First-principles data

Calculations on Si5C [P-3m1] with DFT-LDA yield a D(E) averaged from about 0.4 eV below to about 0.4 eV above EF of 0.126 states/eV per atom. Calculations on neutral lanthanum on the strontium site (LaSr) in Ca3 La1 Sr2 Te6 [C2/m] (36-site supercell) with WC yield a D(E) averaged from about 0.4 eV below to about 0.4 eV above EF of 0.331 states/eV per atom. With HSE12s, we obtain for a niobium dopant on a titanium site (NbTi) (site 2 of 2) in Al1 N1 Ti2 [R3m] (site fraction 1/14) a D(E) averaged from about 0.4 eV below to about 0.4 eV above EF of 0.325 states/eV per atom. With DFT-LDA, we obtain for a cadmium dopant on a gallium site (CdGa) (12-fold site) in Cu4 Ga6 Y1 [P-6m2] (site fraction 1/18) a D(E) averaged from about 0.4 eV below to about 0.4 eV above EF of 0.321 states/eV per atom.